Simulation summary

GaZn3Ba(100) surface (I4mm), film thickness 4.5 Å / r²SCAN / average nearest-neighbor distance ⟨d_NN⟩: 2.653 Å / slab thickness d between the centres of the outermost atoms: 2.628 Å / shortest nearest-neighbor distance: 2.479 Å
Pd4SrSi4(100) surface (I4/m), film thickness 8.3 Å / r²SCAN / average nearest-neighbor distance ⟨d_NN⟩: 2.491 Å / slab thickness d between the centres of the outermost atoms: 7.329 Å / shortest nearest-neighbor distance: 2.345 Å
CaYPt2 (Fm-3m), (110) surface, 9.7 Å film / r²SCAN / average nearest-neighbor distance ⟨d_NN⟩: 2.873 Å / slab thickness d between the centres of the outermost atoms: 7.810 Å / shortest nearest-neighbor distance: 2.839 Å
K2AgAuTe2 (P-6m2), (11-20) surface, 4.7 Å film / r²SCAN / average nearest-neighbor distance ⟨d_NN⟩: 2.812 Å / slab thickness d between the centres of the outermost atoms: 3.147 Å / shortest nearest-neighbor distance: 2.594 Å
Co4LaCaP4(101) surface (P4/mmm), film thickness 3.5 Å / r²SCAN / average nearest-neighbor distance ⟨d_NN⟩: 2.289 Å / slab thickness d between the centres of the outermost atoms: 3.832 Å / shortest nearest-neighbor distance: 2.108 Å
Ni8Sb(110) surface (I4/mmm), film thickness 10.6 Å / PBEsol / average nearest-neighbor distance ⟨d_NN⟩: 2.423 Å / slab thickness d between the centres of the outermost atoms: 8.879 Å / shortest nearest-neighbor distance: 2.382 Å
Ru2NbZr(110) surface (Fm-3m), film thickness 4.5 Å / r²SCAN / average nearest-neighbor distance ⟨d_NN⟩: 2.576 Å / slab thickness d between the centres of the outermost atoms: 2.595 Å / shortest nearest-neighbor distance: 2.537 Å
RhMnP(010) surface (Pnma), film thickness 3.6 Å / PBEsol / average nearest-neighbor distance ⟨d_NN⟩: 2.335 Å / slab thickness d between the centres of the outermost atoms: 1.824 Å / shortest nearest-neighbor distance: 2.325 Å